Formula & Symmetry & Method & Result \\
\hline
SrPt6B2 & P6/mmm & DFT-r2SCAN & real part of the dielectric function at 633 nm -0.50; Im(ε) at 633 nm 15 \\
NaAgUSe3 & Cmcm & r²SCAN+rVV10 & electron effective mass along c 4.3 m_0; conduction-band effective mass along b 28 m_0; electron effective mass along [100] 43 m_0 \\
Fr2PaF6 & P-3m1 & DFT-r2SCAN & mean atoms-in-molecules (AIM) basin volume for Fr 39.1 Å3; mean atoms-in-molecules (AIM) basin volume for Pa 17.9 Å3; mean atoms-in-molecules (AIM) basin volume for F 17.4 Å3 \\
filled skutterudite EuRu4P12 & - & DFT-r2SCAN & G 105 GPa; modulus of elasticity 262 GPa; negative ratio of transverse to axial strain 0.24; density 5.87 g/cc; incompressibility K 170 GPa; universal anisotropy index A^U 0.03 \\
ScHf3C2S2 & P3m1 & DFT-r2SCAN & Fermi-level DOS including spin-orbit effects 0.33 per eV per atom; E_coh (SOC) 6.90 eV atom⁻¹ \\
MgHfPdCu & F-43m & DFT-r2SCAN & Fermi-level DOS including spin-orbit effects 0.57 per eV per atom \\
C6H15N3O10P2 & P21 & r²SCAN+rVV10 & conduction-band effective mass along b 7.7 m_0; electron effective mass along [100] 17 m_0 \\
KNaTlF5 & C2/c & DFT-HSE06 & calculated Eg^dir 5.26 eV; calculated fundamental gap including spin–orbit effects 5.14 eV; calculated minimum vertical band gap in the presence of SOC 5.23 eV \\
Sr2Zn5Sn3 & Ibam & DFT-r2SCAN & Fermi-level DOS including spin-orbit effects 0.28 per eV per atom \\
LaSnTe3 & C2/m & r²SCAN shifted to the HSE06 gap+SOC & long-wavelength refractive index 3.61; electronic dielectric constant 13.1; index of refraction at 589 nm 4.52; Δn(λ → ∞) 0.727; birefringence value (Δn) at λ = 589 nm 0.851; direct optical absorption onset E_onset at 1 μm⁻¹ 0.97 eV \\
Ba2Ag2TeSeF2 & P4mm & DFT-r2SCAN & C11 93.0 GPa; C12 26.2 GPa; C13 39.3 GPa; C33 55.1 GPa; C44 25.3 GPa; C66 18.2 GPa \\
TiCu2Au2 & C2/m & DFT-r2SCAN & Ti 3d partial density of states at the Fermi level per eV per Ti atom 1.44; Cu 3d partial density of states at the Fermi level per eV per Cu atom 0.092; Au 5d partial density of states at the Fermi level per eV per Au atom 0.090 \\
Ag2CdGeTe2Se2 & C2 & GW (G0W0 from r²SCAN) & QP renormalization factor Z_VBM 0.70; quasiparticle weight at the conduction band minimum 0.72 \\
CaNi2Zn2 & I4/mmm & DFT-r2SCAN & wavelength of the reflectance dip 420 nm; reflectance at the dip 48 % \\
MnCoB2 & Amm2 & DFT-r2SCAN & worst-axis resistivity scaling figure of merit ρ0 × λ 13.7 ×10⁻¹⁶ Ω m²; spin polarization P of the electric current 40 % \\
KNaVSe3 & C2/c & r²SCAN+rVV10 shifted to the HSE06 gap & calculated absorption onset energy minus bandgap 0.30 eV; direct optical absorption onset E_onset at 10 μm⁻¹ 2.19 eV; coefficient of direct absorption for 589 nm light 4.7 per μm; ideal solar conversion efficiency of a 0.5 micron thick PV cell without phonon-assisted absorption 23.8 % \\